DFT results

Within HSE06, an O vacancy near the interface of amorphous ZrO2 on amorphous Al2O3 (3.1 Å into the amorphous Al2O3 from interface 2, at a site bonded to 3 Al) (remark: one site in one model; a metastable level; the defect moves or rebonds away from this site; not converged with the cell's size; a lower structure may be missing; this method missed its lab check; includes rebonding) is found to have a vertical transition level relative to the a-ZrO2 valence band maximum, q = +1 → +2 of 1.69 eV and a ΔQ = (Σ mi ΔR_i²)^½ between charge states +2 and +1 of 10.1 amu^½ Å.